DFT results

We ran DFT (r2SCAN) on the neutral point defect v_In (site 4 of 4) in Al₄As₇In₄P [R3m] (48 atoms per supercell) and found that its mean outward shift of the defect site's first shell of neighbours is -0.320 Å and its largest shift of a host atom is 0.396 Å.

We ran hybrid DFT (HSE06) on Ag₂GeHgSe₂Te₂ [C2] and found that its calculated band gap is 0.72 eV.

When Cr₃V [Cmcm] is calculated with DFT (LDA), the density of states within about 0.2 eV of the Fermi level is 0.577 states/eV per atom.

When Cl₂Mg₂Te [R3̄m] is calculated with r²SCAN+rVV10, the formation energy is -1.64 eV/atom.

We ran DFT-PBEsol on Bi₂InSbTe₆ [Imm2] and found that its density of states within about 0.2 eV of the Fermi level is 0.554 states/eV per atom.

When Zr substituting for Fe in Fe3Ge [Pm-3m] (8.33% Zr) is calculated with DFT (r2SCAN), the density of states within about 0.4 eV of the Fermi level is 0.481 states/eV per atom, the spin polarisation near the Fermi level is -22.11 %, the net spin moment of the cell is 27.86 μB and the largest spin moment on one atom is 2.769 μB.

We ran hybrid DFT (HSE06) on AgCuIn₂Te₄ [Pm] (remark: doubtful: it includes the strain energy of another functional's geometry) and found that its energy of mixing from AgInTe2 and CuInTe2 in the Pmn21 structure is 2.115 meV/atom.

We ran DFT (r2SCAN) on As₃C₄PTi₂V₆ [Cm] and found that its mean distance from P to its 6 nearest neighbours is 2.498 Å and its mean distance from As to its 6 nearest neighbours is 2.530 Å.

We ran HISS+SOC on the (100) surface of Zr2TiO6 [P42/mnm] (4.8 Å film) and found that its calculated band gap is 6.26 eV.

When HoBi2O4Cl [P4/mmm] is calculated with DFT-PBEsol, the largest spin moment on one atom is 3.855 μB.

We ran hybrid DFT (HSE06) on a neutral Tl vacancy in TlO3Cl [R3m] (35-atom cell, from the pure elements) (remark: doubtful: it includes the strain energy of another functional's geometry) and found that its formation energy is 3.54 eV.

When a neutral Ti vacancy in TiSi [Cmmm] (32-atom cell, Ti-rich) is calculated with DFT-PBEsol, the formation energy is 1.59 eV.